DFT results

Crystal  Symmetry  Method  Bulk modulus B [GPa]
LaMgIn₅  #123  r²SCAN  47